Formula, Space group, Case, Functional, Remark, ⁷³Ge isotropic HF parameter a [MHz], ⁷³Ge anisotropic hf coupling A_aniso (A∥ = A_iso + 2A_aniso) [MHz]
Ge, -, "manganese in an interstitial position, at the measured lattice, charge +1, spin 2, about C3v symmetry, nucleus: Ge with 4 Ge at 2.43 to 2.44 Å, 5.02 Å from the atom with the most spin, mean of 3 alike", HSE06, the isotropic part lacks core polarization, -1.71, -0.22
rutile GeO2, P42/mnm, "As on Ge's site next to a vacancy of Ge, charge -2, spin 1/2, about C1 symmetry, nucleus: Ge with 6 O at 1.74 to 1.97 Å, 1.91 Å from the atom with the most spin", HSE06, the isotropic part lacks core polarization, 10.2, 0.34